Q: What does r²SCAN give for the (001) facet of monoclinic SrOsO3 (C2/m, No. 12) (8.2 Å film)?
A: The surface energy is 0.95 J/m².

Q: What does PBEsol give for Li substituting for Mg (site 3 of 3) in Mg3ZnO4 (C2/m) (1 in 12)?
A: The M_tot per cell is 0.904 Bohr magnetons and the maximum local spin moment is 0.150 Bohr magnetons.

Task: estimate the PBEsol result for the (010) surface of ScHfAu4 (C2/m) (3.5 Å film).
Answer: near-Fermi-level density of states (DOS, window half-width ≈ 0.2 eV) 0.811 states/eV per atom

Task: estimate the HSE06 result for the (110) facet of orthorhombic V2Ru2Ga (Cmcm, No. 63) (8.9 Å film).
Answer: theoretical band gap 0.00 eV

Q: What does PBEsol+D3(BJ) give for orthorhombic Ga3PAsSb (Pmn21, No. 31)?
A: The theoretical HOMO-LUMO gap is 0.134 eV.

Task: estimate the r²SCAN result for cubic La3CrO (Pm-3m, No. 221).
Answer: volume 26.0 Å³ per atom

Task: estimate the HSE12 result for monoclinic Sc4BiAsSe2 (P2/m, No. 10).
Answer: near-Fermi-level density of states (DOS, window half-width ≈ 0.4 eV) 0.322 states/eV per atom

Task: estimate the TM result for substitutional Al on the Ga site (site 6 of 6) in monoclinic Ga6NP2As3 (Pm, No. 6) (1 in 12) (remark: doubtful: it includes the strain energy of another functional's geometry).
Answer: energy of substitution -0.23 eV